Within r2SCAN+rVV10, bis(ethylcyclopentadienyl)ruthenium adsorbed on a full inhibitor layer of HCOOH (bound by HCOOH + NH2* → CHO2* + NH3; 4.3 per nm²) on amorphous Si3N4 film surface with NH2 and NH site densities of 4.3 and 4.3 nm⁻², respectively (1.16 nm² cell) (remark: not checked against measurements; one patch of a glass that a learned potential made; the slab has a lower form) is found to have a molecular adsorption energy (negative if bound) of -1.10 eV. Within HSE06-D3(BJ)//r2SCAN+rVV10, MoCl5 adsorbed on hydroxylated m-ZrO2(-111) surface (4.5 bridging OH/nm²) (1.33 nm² cell) (remark: not checked against measurements; includes a rearrangement of the surface) is found to have a molecular adsorption energy (negative if bound) of -3.80 eV. Within optB88-vdW//r2SCAN+rVV10, tetraisopropoxohafnium adsorbed on bare W(110) (1.48 nm² cell) (remark: not checked against measurements) is found to have a molecular adsorption energy (negative if bound) of -3.57 eV. Within HSE06-D3(BJ)//r2SCAN+rVV10, MoO2Cl2 adsorbed on a full inhibitor layer of butanethiol (bound by BuSH + OH* → C4H9S* + H2O; 3.3 per nm²) on non-crystalline HfO2 with 6.7 surface OH groups per square nanometer (1.19 nm² cell) (remark: not checked against measurements; includes a rearrangement of the surface; one patch of a glass that a learned potential made) is found to have a molecular adsorption energy (negative if bound) of -1.39 eV. HfCl4 adsorbed on a full inhibitor layer of 2,2,6,6-tetramethyl-3,5-heptanedione (enol) (bound by Hthd → C11H19O2* + ½ H2; 1.9 per nm²) on bare Ru(0001) surface (1.57 nm² cell) was studied in r2SCAN+rVV10 (remark: not checked against measurements), where its molecular adsorption energy (negative if bound) equals -0.52 eV. Bis(ethylcyclopentadienyl)ruthenium adsorbed on a full inhibitor layer of pyridine (bound by pyridine → C5H4N* + ½ H2; 4.7 per nm²) on bare Cu(111) surface (1.48 nm² cell) was studied in rev-vdW-DF2//r2SCAN+rVV10 (remark: not checked against measurements), where its molecular adsorption energy (negative if bound) equals -0.53 eV. Within rev-vdW-DF2//r2SCAN+rVV10, MoOCl4 adsorbed on unpassivated a-Al2O3 slab without adsorbates (1.11 nm² cell) (remark: this method missed its lab check on desorption; one patch of a glass that a learned potential made; the adsorbed molecule has a nearly broken bond) is found to have a molecular adsorption energy (negative if bound) of -2.05 eV. Within r2SCAN+rVV10, GeH4 adsorbed on dried non-crystalline SiO2 featuring exposed, strained Si sites and free OH groups at an areal density of 1.4 nm⁻² (1.45 nm² cell) (remark: not checked against measurements; one patch of a glass that a learned potential made; the slab has a lower form) is found to have a molecular adsorption energy (negative if bound) of -0.31 eV.